Computed values

polar Pca2₁ Hf₀.₅Zr₀.₅O₂ containing Ca on 6.25% of cation sites together with compensating O-site vacancies on 3.12% of O sites ((111) film at +2% biaxial strain, one quasi-random Hf15Zr15Ca2O62 cell) was studied in r2SCAN+rVV10, where its volume per cation equals 34.51 Å3, its mean displacement of the anions along the polar axis from the cubic fluorite positions equals 0.239 Å and its half the trace of the in-plane stress tensor (tensile positive) equals 5.8 GPa.